First-principles data

disilicon dinitride oxide, PKA on the O sublattice, sinoite lattice with c < b < a, 2-fold Si-coordinated site, cell size 200 atoms, temperature 0 K, [-0.18 0.26 1] knock-on, 61° off the vector to a bonded neighbour, N atom 2.5 Å ahead with a lateral offset of 1.3 Å, one simulation with 18.8 eV transferred to the struck atom by r2SCAN molecular dynamics => potential energy over the perfect crystal's (at 2.99 fs) 1.12 eV, potential energy over the perfect crystal's (at 3.74 fs) 1.61 eV, potential energy over the perfect crystal's (at 6.02 fs) 3.03 eV, potential energy over the perfect crystal's (at 8.4 fs) 4.89 eV, potential energy over the perfect crystal's (at 12.73 fs) 9.35 eV, potential energy over the perfect crystal's (at 19.43 fs) 12.26 eV
gallium antimonide (space group F-43m, No. 216), PKA on the Ga sublattice, one 7.57 eV recoil event along [-1 1 0.2] in a 144-atom cell at 0 K, 4-fold coordinated by Sb, launched 43° from the vector to a bonded neighbour, initial line of flight passing 0.6 Å from the Ga atom 4.3 Å ahead by PBEsol on r2SCAN geometries (remark: not checked against measurements) => potential energy over the perfect crystal's (at the trajectory's highest frame) 5.65 eV
WS2, recoiling W atom, 2H polytype, bonded to 6 S, 150-atom cell at 0 K, at r2SCAN+rVV10's lattice, kicked about 3° off [0001], 48° from pointing at a bonded neighbour, on a line that passes 0.2 Å from the S atom 4.7 Å ahead, one trajectory after a recoil of 15.7 eV by HSE06 on r2SCAN geometries (remark: not checked against measurements) => potential energy over the perfect crystal's (at the trajectory's highest frame) 14.35 eV
aluminium fluoride, PKA on the F sublattice, α-AlF3 structure, struck atom bonded to 2 Al, 176-atom cell, T = 0 K, recoil about 3° from one bond vector, aimed at that neighbour, 3° off the nearest bond vector, 124° to the c axis, passing 0.1 Å from the Al atom 1.8 Å ahead, one 56.3 eV recoil run by RPBE on r2SCAN geometries (remark: not checked against measurements; the pseudopotentials are a few % off in the closest collision) => potential energy over the perfect crystal's (at the trajectory's highest frame) 35.89 eV
SiO2, recoiling Si atom, α-quartz structure, bonded to 4 O, 180-atom cell at 0 K, kicked about 3° off [10-10], 50° from pointing at a bonded neighbour, on a line that passes 1.0 Å from the O atom 4.0 Å ahead, one trajectory after a recoil of 35.7 eV by HSE06 on r2SCAN geometries (remark: not checked against measurements) => potential energy over the perfect crystal's (at the trajectory's highest frame) 28.15 eV
HfO2, recoiling Hf atom, monoclinic baddeleyite structure, axes a < b < c, β = 99°, bonded to 7 O, 192-atom cell at 0 K, kicked about 3° off the line of one of its bonds, away from that neighbour, 16° from pointing at a bonded neighbour, 68° from the c axis, on a line that passes 0.6 Å from the O atom 2.1 Å ahead, one trajectory after a recoil of 61.6 eV by r2SCAN molecular dynamics => potential energy over the perfect crystal's (at 92.54 fs) 36.48 eV, potential energy over the perfect crystal's (at 139.33 fs) 42.34 eV, potential energy over the perfect crystal's (at 206.21 fs) 40.22 eV, potential energy over the perfect crystal's (at 310.59 fs) 34.08 eV, potential energy over the perfect crystal's (at 464.34 fs) 28.41 eV, potential energy over the perfect crystal's (at 696.83 fs) 23.04 eV